{"formula": "BiNa4Sb3Se8", "sg": "#166", "xc": "PBE", "energy of mixing from NaBiSe2 and NaSbSe2 in the Fd-3m structure [meV/atom]": 0.874, "hole mass (harmonic mean over directions) [m_e]": 0.926}